When CuMg₂O₃ [Immm, #71] is calculated with r2SCAN+U, the maximum zone-center phonon frequency without the nonanalytic correction is 585 cm⁻¹, the IR intensity ratio I_max/ΣI is 28 %, the integrated molar absorption coefficient of the strongest IR line is 1029 km/mol per formula unit and the total IR intensity per unit volume is 66.36 km/mol per Å³.
When the (404̄1) Cr₄CN₃ surface [P6̄m2, #187] is calculated with r²SCAN, the surface energy per unit area is 2.19 J/m2.